r2SCAN predicts that an O atom (bonded to 1 In and 2 Ga; 2.63 Å from the defect) at interstitial H (charge -1; as a hydroxyl; nearest metals Ga at 2.5 Å, Ga at 2.5 Å, Ga at 2.5 Å, Ga at 2.6 Å and In at 2.8 Å) in a-InGaO (In:Ga = 1:2) (remark: not checked against measurements; a learned potential made the glass; metals trap two of the electrons, and in HSE06 such forms are almost never as stable as charge +1; includes a lasting rearrangement of the glass; without the cell's charged background, about 0.2 eV higher per unit of positive charge; with the core hole its sign may differ) has an initial-state O 1s binding-energy shift (relative to its element's mean in the defect-free film) of -0.71 eV and an initial-state O 1s binding-energy shift (relative to the same atom without the defect) of -0.22 eV.

r2SCAN predicts that an O atom (bonded to 1 Ga and 2 Zn; 3.12 Å from the defect) at an O vacancy (charge 0; the missing O was bonded to 3 Ga; nearest metals Ga at 1.5 Å, Ga at 1.9 Å, Ga at 2.1 Å, Zn at 3.2 Å and Zn at 3.6 Å) in a-GaZnO (Ga:Zn = 1:1) (remark: not checked against measurements; a learned potential made the glass; includes a lasting rearrangement of the glass; with the core hole its sign may differ) has an initial-state O 1s binding-energy shift (relative to its element's mean in the defect-free film) of -0.35 eV and an initial-state O 1s binding-energy shift (relative to the same atom without the defect) of -0.16 eV.